Task: estimate the r2SCAN result for Ti2Ag [I4/mmm] (+2% uniaxial strain along [100], other dimensions held).
Answer: lowest optical phonon frequency at Γ (imaginary shown as negative) 125.8 cm⁻¹

Task: estimate the r2SCAN result for ZrSn2Te6 [R-3].
Answer: density of states within about 0.2 eV of the Fermi energy 0.630 states/eV per atom

Task: estimate the PBEsol result for ordered In0.25Ga0.75P0.75As0.25 [R3m] (-1.5% biaxial strain in the (0001) plane, other dimensions held).
Answer: lowest optical phonon frequency at Γ (imaginary shown as negative) 39.57 cm⁻¹

Task: estimate the r2SCAN+D3(BJ) result for MgY4Zn2Al [R-3m].
Answer: average volume per atom 24 Å^3/atom

Task: estimate the PET-OMAD-S (machine-learned potential) result for Na2CuSbS4 [I-42m].
Answer: bulk modulus B 39 GPa

Q: What does r2SCAN give for InSc [P4/mmm]?
A: The c-axis resistivity–mean free path product is 13.86 10⁻¹⁶ Ω m².

Q: What does PBEsol give for FrKAg2Te2 [P-3m1]?
A: The lowest optical phonon frequency at Γ (imaginary shown as negative) is 35.69 cm⁻¹.

Task: estimate the PET-OMat-S (machine-learned potential) result for ordered Zr0.5Ti0.5Cu2In [P4/mmm].
Answer: elastic stiffness c44 71.05 GPa, polycrystalline Poisson's ratio ν (Hill average) 0.319, longitudinal wave velocity of the polycrystalline aggregate 4.667 km/s, v_t (polycrystal) 2.407 km/s and θ_D from the mean sound velocity 318.6 K